compound, case, theory, remark, ΔE_rxn (separated reactants → adsorbed products) [eV]
amorphous SiO2 with a surface F density of 4.1 nm⁻², "reaction F* + MoOCl4 → MoOFCl4* (bound by one of its O in the place of that F), supercell area of 1.45 nm²", HSE06-D3(BJ)//r²SCAN+rVV10, not checked against measurements; one patch of a glass that a learned potential made; the slab has a lower form, 0.18